Sn3Si4C5Ge2 (space group Cm), -1.6% biaxial strain in the (001) plane by DFT-PBEsol => longest center-to-vertex distance in the C coordination polyhedron 2.381 Å, out-of-plane strain normal to (001) 0.959 %
Hf$_4$CN$_3$ (space group C2/m), biaxially strained by +3% in the (001) plane by DFT-PBE => longest center-to-vertex distance in the C coordination polyhedron 2.311 Å, out-of-plane strain normal to (001) -1.560 %
CoAuC$_2$Se$_2$ (space group Pc), biaxially strained by -1.5% in the (001) plane by DFT-PBE => longest center-to-vertex distance in the C coordination polyhedron 2.207 Å, out-of-plane strain normal to (001) 0.645 %
Cu$_4$SiCO$_6$ (space group C2), at 2 gigapascals by DFT-PBE => longest center-to-vertex distance in the C coordination polyhedron 1.324 Å, change in cell volume -4.124 %
Ta$_3$WVC$_5$ (space group Imm2), biaxially strained by -1% in the (001) plane by DFT-PBEsol => longest center-to-vertex distance in the C coordination polyhedron 2.220 Å, out-of-plane strain normal to (001) 0.726 %
HfTa$_2$NbC$_4$ (space group Cm), biaxially strained by -2.25% in the (001) plane by DFT-r2SCAN => longest center-to-vertex distance in the C coordination polyhedron 2.289 Å, out-of-plane strain normal to (001) 1.245 %
GeSi$_3$C$_3$Sn (space group Pm), at 2.5 gigapascals by DFT (LDA) => longest center-to-vertex distance in the C coordination polyhedron 1.937 Å, change in cell volume -1.608 %
V$_3$Hf$_2$Ta$_3$C$_8$ (space group Pm), biaxially strained by +3% in the (100) plane by DFT-PBE => longest center-to-vertex distance in the C coordination polyhedron 2.470 Å, out-of-plane strain normal to (100) -1.340 %
Nb2CN (space group Imm2), +1.5% biaxial strain in the (001) plane by DFT-PBE => longest center-to-vertex distance in the C coordination polyhedron 2.280 Å, out-of-plane strain normal to (001) -0.859 %
Mo$_6$C$_5$ (space group C2/m), biaxially strained by -0.8% in the (001) plane by DFT-PBE => longest center-to-vertex distance in the C coordination polyhedron 2.220 Å, out-of-plane strain normal to (001) 0.603 %
Ta$_2$TiC$_3$ (space group C2/m), uniaxial [100] strain of -3% by DFT-PBEsol => longest center-to-vertex distance in the C coordination polyhedron 2.236 Å, average lateral strain 0.586 %
Nb$_3$VC$_2$N$_2$ (space group Cm), uniaxial [001] strain of +2% by DFT-PBEsol => longest center-to-vertex distance in the C coordination polyhedron 2.372 Å, average lateral strain -0.578 %
Ta$_3$TiC$_4$ (space group Pmmm) by DFT-PBE => longest center-to-vertex distance in the C coordination polyhedron 2.240 Å
ordered W$_{0.75}$Mo$_{0.25}$C (space group Imm2) by DFT-PBEsol => longest center-to-vertex distance in the C coordination polyhedron 2.193 Å
Sn$_2$Si$_3$CGe$_4$ (space group Imm2), biaxially strained by -1% in the (001) plane by DFT-r2SCAN => longest center-to-vertex distance in the C coordination polyhedron 2.293 Å, out-of-plane strain normal to (001) 0.804 %
Ta$_2$Nb$_2$C$_2$TeS (space group Pmm2), uniaxial [010] strain of +2% by DFT-PBE => longest center-to-vertex distance in the C coordination polyhedron 2.391 Å, average lateral strain -0.635 %
Sn2CO6 (space group C222), at 6 GPa by DFT-PBE => longest center-to-vertex distance in the C coordination polyhedron 1.384 Å, change in cell volume -11.72 %
ordered Ta$_{0.6}$Nb$_{0.4}$C (space group C2/m), uniaxial [010] strain of +1% by DFT-r2SCAN => longest center-to-vertex distance in the C coordination polyhedron 2.268 Å, average lateral strain -0.226 %
Ti$_2$Hf$_3$Nb$_2$C$_7$ (space group Imm2), biaxially strained by +1.5% in the (001) plane by DFT-PBEsol => longest center-to-vertex distance in the C coordination polyhedron 2.300 Å, out-of-plane strain normal to (001) -0.757 %
Nb$_4$CP$_3$ (space group Pmmm), at 15 gigapascals by DFT-PBEsol => longest center-to-vertex distance in the C coordination polyhedron 2.398 Å, change in cell volume -6.538 %
Ge$_3$C$_2$ (space group Cm), biaxially strained by -0.75% in the (001) plane by DFT-PBE => longest center-to-vertex distance in the C coordination polyhedron 2.209 Å, out-of-plane strain normal to (001) 0.629 %
Hf$_2$CN (space group C2), biaxially strained by +0.75% in the (001) plane by DFT-PBE => longest center-to-vertex distance in the C coordination polyhedron 2.313 Å, out-of-plane strain normal to (001) -0.423 %
cementite (Fe$_3$C) by DFT-PBE => longest center-to-vertex distance in the C coordination polyhedron 2.010 Å
TiSiC$_2$ (space group Cm), biaxially strained by +1.6% in the (001) plane by DFT-PBE => longest center-to-vertex distance in the C coordination polyhedron 2.109 Å, out-of-plane strain normal to (001) -1.181 %
Pb$_4$C$_3$Ge (space group Amm2), biaxially strained by -3% in the (010) plane by DFT-r2SCAN => longest center-to-vertex distance in the C coordination polyhedron 2.478 Å, out-of-plane strain normal to (010) 2.556 %
CrCTe (space group Pmn2$_1$), biaxially strained by +1% in the (010) plane by DFT-PBE => longest center-to-vertex distance in the C coordination polyhedron 2.181 Å, out-of-plane strain normal to (010) -0.888 %
TaNbCN (space group Cm), uniaxial [010] strain of -2.4% by DFT-PBEsol => longest center-to-vertex distance in the C coordination polyhedron 2.243 Å, average lateral strain 0.617 %
SiC (space group Amm2), biaxially strained by +3% in the (001) plane by DFT-PBEsol => longest center-to-vertex distance in the C coordination polyhedron 1.914 Å, out-of-plane strain normal to (001) -1.924 %
Si$_2$CGe (space group Pmn2$_1$) by DFT-PBE => longest center-to-vertex distance in the C coordination polyhedron 2.011 Å
Sb2CO5 (space group Imm2) by PBE+D3(BJ) => longest center-to-vertex distance in the C coordination polyhedron 1.290 Å
SrC$_2$N$_2$Se$_2$ (space group C2/c), uniaxial [001] strain of -3.6% by DFT-PBEsol => longest center-to-vertex distance in the C coordination polyhedron 1.188 Å, average lateral strain 0.801 %
novgorodovaite (CaCH$_2$O$_3$Cl), biaxially strained by +1% in the (001) plane by DFT-r2SCAN => longest center-to-vertex distance in the C coordination polyhedron 1.262 Å, out-of-plane strain normal to (001) -0.703 %